First-principles data

Formula & Case & Method & Remark & Result \\
\hline
interstitial O near the a-Al$_2$O$_3$/a-InGaZn$_4$O$_7$ interface & in amorphous Al$_2$O$_3$, 1.4 Å from interface 2, coordinated by 2 Al and 1 In in charge state +1 and by 2 Al and 1 In in charge state -2 & TASK & one site in one model; the glass itself may hold the carrier; the defect moves or rebonds away from this site; its depth differs with its charge; the same calculation in HSE06 missed its lab check & thermodynamic charge-state transition energy (0/-2) measured from the valence band top of amorphous InGaZn$_4$O$_7$ 0.48 eV \\
an O vacancy with added H near the interface of amorphous HfO2 on amorphous InGaZn4O7 & 5.4 Å into the amorphous HfO2 from interface 1 & DFT-r2SCAN & one site in one model; one charge is only metastable; the passivant doesn't stay bonded at the defect; the defect moves or rebonds away from this site; the same calculation in HSE06 missed its lab check & thermodynamic charge-state transition energy (+3/+1) measured from the valence band top of amorphous InGaZn$_4$O$_7$ 2.77 eV \\